First-principles data

[HSE06 at r²SCAN's lattice] beta-Si3N4 (P63/m, No. 176), Mg_Si–Ti_Si pair, q = -1, point group C1: average Mg–N bond length over 3 bonds to the defect Mg = 1.932 Å